{"formula": "orthorhombic Al4Co2IrNi", "sg": "#25", "case": "neutral vacancy on the aluminum sublattice (next to 2 Co, 4 Ir and 2 Ni), simulation box of 32 atoms", "xc": "PBEsol", "remark": "doubtful", "cell spin magnetic moment [Bohr magnetons]": 1.27}
{"formula": "orthorhombic Si2Zr", "sg": "#63", "case": "neutral vacancy on the zirconium sublattice, 30-atom cell, Si-rich growth conditions", "xc": "PBEsol", "defect formation enthalpy ΔH_f [eV]": 1.59}
{"formula": "InGa3Te2Se2", "sg": "P3m1", "xc": "PBE+D3(BJ)", "K_0 [GPa]": 28}
{"formula": "trigonal GeSSe", "sg": "#156", "case": "freestanding sheet, layer number N = 1", "xc": "r2SCAN+D3(BJ)", "heat of formation [eV/atom]": -0.19}
{"formula": "orthorhombic GePdPtSi", "sg": "#26", "case": "(010) face, 18.3 Å thick film", "xc": "r2SCAN+SOC", "remark": "doubtful: it includes the strain energy of another functional's geometry", "surface energy per unit area [J/m²]": 1.62}
{"formula": "tetragonal CuRuTi2", "sg": "#123", "case": "(110) face, 8.6 Å thick film", "xc": "PBEsol", "calculated energy gap [eV]": 0.00}
{"formula": "β-BFe", "sg": "#62", "case": "(001) face, 6.0 Å thick film", "xc": "PBEsol", "workfunction [eV]": 4.63, "experiment": "BFe (Pnma): work function 3.6 eV"}
{"formula": "tetragonal I4LaO4Y3", "sg": "#107", "xc": "SevenNet-l3i5+D3(BJ) (machine-learned potential)", "volume per atom [Å³/atom]": 24.2}
{"formula": "tetragonal Mg3SeTe2", "sg": "#119", "xc": "LAK", "calculated maximum bandgap in the neighbourhood of the Fermi energy [eV]": 3.080, "calculated energy of the lowest unoccupied state relative to the highest occupied state [eV]": 3.080}
{"formula": "rhombohedral CSi6Sn", "sg": "#160", "case": "(11-20) face, 3.7 Å thick film", "xc": "PBEsol", "mean NN distance [Å]": 2.122, "film thickness measured between the outermost atomic centers [Å]": 2.746, "smallest interatomic separation [Å]": 1.839}
{"formula": "triclinic InSb3Se3Te3", "sg": "#1", "case": "neutral selenium-on-antimony antisite defect (site 3 of 3), simulation box of 30 atoms", "xc": "r2SCAN+D3(BJ)", "calculated energy of the lowest unoccupied state relative to the highest occupied state [eV]": 0.000}
{"formula": "rhombohedral CdF6Pt", "sg": "#148", "case": "gallium on the cadmium site, 1 of 4 replaced", "xc": "PBE", "cell parameter a [Å]": 5.241, "c lattice constant [Å]": 14.57, "average distance from the dopant site to its 6 nearest neighbors [Å]": 1.982, "ΔV_atom/V_atom [%]": -2.132}
{"formula": "cubic CuRu3", "sg": "#221", "case": "(111) face, 8.6 Å thick film", "xc": "PBEsol", "average DOS within approximately ±0.2 eV of the Fermi level [states/eV per atom]": 1.625, "near-E_F spin polarization [%]": 7.94, "largest on-site spin moment [Bohr magnetons]": 0.375}
{"formula": "PRu", "case": "(100) thin film, thickness ≈ 8 Å, As substituted for the outermost P", "xc": "PBEsol", "average DOS within approximately ±0.2 eV of the Fermi level [states/eV per atom]": 0.798}
{"formula": "hexagonal AgCo", "sg": "#187", "case": "(11-20) face, 6.7 Å thick film", "xc": "PBEsol", "workfunction [eV]": 4.40}
{"formula": "BAlP2", "sg": "P3m1", "case": "Zn substituting for Al, 1 in 9", "xc": "PBE", "cell parameter a [Å]": 3.494, "c lattice constant [Å]": 6.045, "average distance from the dopant site to its 4 nearest neighbors [Å]": 2.293, "ΔV_atom/V_atom [%]": -1.021}
{"formula": "orthorhombic NbO4Y", "sg": "#22", "xc": "PBE", "cell parameter a [Å]": 5.689, "lattice parameter b [Å]": 5.690, "c lattice constant [Å]": 11.07, "density [g/cc]": 4.554, "mean NN distance [Å]": 2.024, "mean interatomic distance between niobium and its 6 nearest neighbouring atoms [Å]": 2.012, "experiment": "NbO4Y (C2/c): density 5.52 g/cm³"}
{"formula": "HfGa", "sg": "P-6m2", "case": "(11-20) surface, 6.2 Å film", "xc": "r²SCAN", "remark": "doubtful: it includes the strain energy of another functional's geometry", "surface energy per unit area [J/m²]": 1.35}
{"formula": "Zn3CdSe2S2", "sg": "Pm", "xc": "PBEsol", "hole effective mass (harmonic mean over directions) [m0]": 0.295, "energy of mixing ΔE_mix (reference states: Zn2SeS and Cd2SeS, both in space group Pmn21) [meV/atom]": 8.770}
{"formula": "trigonal Bi2GeSb2Te7", "sg": "#164", "case": "neutral vacancy on the tellurium sublattice (next to 6 Bi), simulation box of 36 atoms", "xc": "rev-vdW-DF2", "average outward breathing displacement of the defect's nearest neighbours [Å]": -0.160, "largest displacement magnitude among host-lattice atoms [Å]": 0.160}
{"formula": "Cr2SSeTe4V", "case": "neutral chromium-on-tellurium antisite defect (site 2 of 4) in a sheet, 27-atom supercell, elemental reference states", "xc": "MACE-MPA-0 (machine-learned potential)", "remark": "not the ground state", "defect formation enthalpy ΔH_f [eV]": 2.60}
{"formula": "aragonite-type CO3Pb", "case": "(010) face, 7.9 Å thick film", "xc": "SCAN", "remark": "doubtful: it includes the strain energy of another functional's geometry", "surface energy per unit area [J/m²]": 0.43}
{"formula": "rhombohedral O3ScY", "sg": "#161", "case": "(11-20) face, 5.5 Å thick film", "xc": "LDA", "remark": "doubtful: it includes the strain energy of another functional's geometry", "surface energy per unit area [J/m²]": 1.52}
{"formula": "tetragonal CuO", "sg": "#131", "case": "(101) face, 12.6 Å thick film", "xc": "MACE-MPA-0 (machine-learned potential)", "surface energy per unit area [J/m²]": 0.54}